Calculated properties

Calculations on Mg2CaSb2 (P-3m1, No. 164) (ε_biax = +1% in the (0001) plane) with GGA-PBEsol yield an energy relative to the unstrained structure of 1.614 meV per atom and a direction-averaged in-plane stress σip (positive for tension) of 0.934 GPa.
With MACE-MPA-0 (machine-learned potential), we obtain for PbCdSb2 (I-42d, No. 122) a ΔHf of 0.1 eV per atom.
With GGA-PBEsol, we obtain for AlZnAgSc (F-43m, No. 216) (remark: without LO-TO splitting) a maximum zone-center phonon frequency (no LO-TO splitting) of 241 cm⁻¹.
Calculations on ScTiCu4GeAl (P4/mmm) with PBEsol+DMFT yield a calculated electronic band gap of 0.0 eV.
Calculations on HfAl2MgO6 (R3, No. 146) with SevenNet-l3i5 (machine-learned potential) yield a frequency of the lowest Γ-point optical mode (negative values denote imaginary frequencies) of 189.2 cm⁻¹.
With HSE, we obtain for InHCl (I4/mmm, No. 139) (P = 4 GPa) (remark: doubtful: two programs disagree under PBEsol) a lattice parameter c of 15.19 Å, a mean nearest-neighbour (NN) spacing of 2.029 Å, a d_min(Cl–first shell) of 2.481 Å and a volumetric change of -33.60 %.
Calculations on CdZn4O2Te3 (R3m) with r²SCAN yield a density of electronic states g(E) within roughly 0.2 eV on either side of the Fermi level of 0.098 states/eV per atom.
Calculations on Os3As2 (P-3m1) with r²SCAN yield a bulk modulus K of 240 GPa.
Calculations on Pt2B (Pnnm, No. 58) with r²SCAN yield a bulk modulus K of 240 GPa.
Calculations on SrGeSO6 (P312) with GGA-PBEsol (remark: without LO-TO splitting) yield a maximum zone-center phonon frequency (no LO-TO splitting) of 777 cm⁻¹.
With GGA-PBEsol, we obtain for RhRuHf2 (Fm-3m, No. 225) (cell parameters taken from Ti2RuRh) a calculated electronic band gap of 0.0 eV.
Calculations on NiCuH3 (Pm-3m, No. 221) with r²SCAN yield a density of electronic states g(E) within roughly 0.2 eV on either side of the Fermi level of 0.146 states/eV per atom.
Calculations on HgZn3Se2Te2 (P3m1) (+3% uniaxial strain along [11-20], other dimensions held) with N12 yield an energy relative to the unstrained structure of 4.627 meV per atom and a uniaxial stress (tension positive) of 2.039 GPa.
With HSE, we obtain for Ta2Cr3Mn (R-3m) a calculated electronic band gap of 0.0 eV.
With LAK, we obtain for Al4P3Sb (Amm2, No. 38) (uniaxially strained by -2.4% along [100]) a calculated electronic band gap of 0.6 eV.
With r²SCAN, we obtain for CsLaIn2I6 (R3) (+1.6% biaxial strain in the (0001) plane, other dimensions held) a frequency of the lowest Γ-point optical mode (negative values denote imaginary frequencies) of 20.50 cm⁻¹, an average ε∞ of 3.881 and an orientationally averaged refractive index in the long-wavelength limit of 1.970.